At the r2SCAN+rVV10 level, As4 K7 Ta1 in Pmn21 (remark: without LO-TO splitting) shows an ω_max(Γ) of 244 cm-1. According to r2SCAN+rVV10, Ga1 Ge1 P1 Sr2 in P21/m (remark: without LO-TO splitting) has an ω_max(Γ) of 379 cm-1.